PBEsol, from the optical spectrum run on C1 Tc3 U1 (space group Pm-3m), wavelength: 633, thickness: 10 finished: Drude plasma frequency = 4.20 eV
r2SCAN+rVV10 run on Cs2AlBS4 (space group Fddd) finished: crystallographic density Dx = 3.21 g cm⁻³, energy above the lowest-energy combination of other phases = 48 meV/atom, cohesive energy = 4.24 eV atom⁻¹
r2SCAN+rVV10 run on Cu1 Ho2 Sb4 (space group C2/m) finished: largest plasma energy ħω_p along any direction = 5.31 eV, plasma frequency spread Δωp (max − min) = 4.05 eV
r²SCAN run on (H3O)LiSeO4 (space group P1) finished: theoretical minimum direct band gap = 4.89 eV
r²SCAN run on ordered K0.5Na0.5BO2 (space group R3) finished: net spin moment = 0.00 μ_B/atom
r2SCAN+rVV10 run on LaOsC (space group P4/mmm), no spin finished: formation energy per atom = -0.07 eV atom⁻¹
HSE run on Cl1 Li3 Se1 (space group R3m) finished: theoretical energy band gap = 4.30 eV
an independent-particle absorption spectrum (r2SCAN+rVV10, shifted to HSE06's gap) run on Li4 Sb2 Sr1 (space group R-3m) finished: optical birefringence at 589 nm = 0.292, RI at 589 nm = 3.52, theoretical optical absorption edge minus bandgap = 1.16 eV
a relaxation time of 10 fs in r2SCAN with spin-orbit coupling run on BaMg2P2 (space group P-3m1), temperature: 600, doping: 21 finished: maximum n-type power factor at 600 K (τ = 10 fs) = 39.4 μW/(cm K²), (S²σ)_max for hole doping (CRTA, τ = 10 fs, T = 600 K) = 49.9 μW/(cm K²)
r2SCAN+rVV10 run on Pt1 Ra4 Se3 (space group P4/mmm) finished: net spin moment = 0.00 μ_B/atom
isotropic Eliashberg theory in PBEsol run on SrPd2As2 (space group I4/mmm) finished: isotropic Migdal–Eliashberg critical temperature = 1.6 K [measured: superconducting temperature 0.92 K (ThCr2Si2 type, collapsed tetragonal)]
r²SCAN run on Al2 O7 Sn4 (space group P-3m1) finished: formation energy per atom = -1.99 eV atom⁻¹